We ran r²SCAN on a (01-18)-oriented rhombohedral Pb<sub>4</sub>SeS<sub>3</sub> surface in R-3m and found that its surface energy is 0.2 J/m2.

We ran r2SCAN+rVV10 on rhombohedral ZnGaPS in R3m and found that its density is 4.16 g/cm³ and its cohesive energy is 3.56 eV/atom.